DFT results

Compound, Space group, System, Functional, Remark, Result
Hf₅Ru₄Co (101) surface, "P4/mmm, #123", 6.3 Å thin film, r²SCAN+rVV10, -, work function Φ 3.74 eV
neptunium arsenide (NpAs), "Fm-3m, #225", "(001) surface, 5.7 Å thin film", PBEsol+SOC, -, net magnetization 1.77 Bohr magnetons per atom
SrAl₂TiO₆ (001) surface, "C2/c, #15", 8.3 Å thin film, rigid-ion Morse (force field), -, surface energy γ 1.37 J/m²
CoAl3, P42/mnm, "(100) surface, 15.5 Å film", r2SCAN, -, density of states N(E) averaged over approximately EF ± 0.2 eV 0.415 states/eV per atom
tetragonal SrHfO3, I4/mcm, "Mo substituting for Sr, 1 in 8", r2SCAN, -, a-axis length 5.728 Å; unit-cell edge length c 8.233 Å; relative change in volume per atom -1.232 %
NbCrSi (10-10) surface, "P-62m, #189", 5.7 Å thin film, HSE06, -, work function Φ 4.19 eV
potassium hexafluoroarsenate (KAsF₆), "R-3m, #166", "(11-20) surface, 7.5 Å thin film", r²SCAN+D3(BJ)-ATM, -, surface energy γ 0.17 J/m²
kesterite copper zinc germanium sulfide, "I-4, #82", "substitutional Na on the Cu site (NaCu) (site 1 of 2), 1 in every 10 substituted", MACE-MPA-0 (machine-learned potential), -, ΔE_sub -0.90 eV
VCr (110) surface, "Imma, #74", 9.4 Å thin film, PBEsol, -, surface energy γ 3.49 J/m²
InGa₄AlSb₆, "Pm, #6", "neutral Ga vacancy (VGa) (site 2 of 4), 24-atom host supercell, chemical potentials taken from the elemental phases", LDA, doubtful: it includes the strain energy of another functional's geometry, E_f 2.21 eV
La₂MnNiO₆ (010) surface, "P2₁/c, #14", 8.1 Å thin film, r2SCAN, -, surface energy γ 1.43 J/m²
Sc3Pd12Sb, P4/mmm, -, r²SCAN+D3(BJ)-ATM+SOC, -, density of states N(E) averaged over approximately EF ± 0.4 eV 0.495 states/eV per atom